amorphous Si3N4 with 4.3 NH2 and 4.3 NH per nm², 1,3-diisopropylimidazol-2-ylidene adsorbed, 2.33 nm² cell / r2SCAN+rVV10 (remark: one patch of a glass that a learned potential made; the slab has a lower form) / shortest distance from the molecule's C to the surface's H 2.12 Å / net Bader charge of the adsorbed molecule 0.03 e
a-HfO2 (6.7 OH/nm²), (cyclopentadienyl)tris(dimethylamido)hafnium adsorbed on a full inhibitor layer of hexafluoroacetylacetone (enol) (bound by Hhfac + OH* → C5HO2F6* + H2O; 2.5 per nm²), less one molecule per cell,, 1.19 nm² supercell / r2SCAN+rVV10 (remark: one patch of a glass that a learned potential made; the reference layer relaxed to a lower form) / shortest distance from the molecule's C to the surface's H 2.20 Å / height of the precursor's Hf above the undisturbed layer's top heavy atom -1.1 Å / net Bader charge of the adsorbed molecule 0.07 e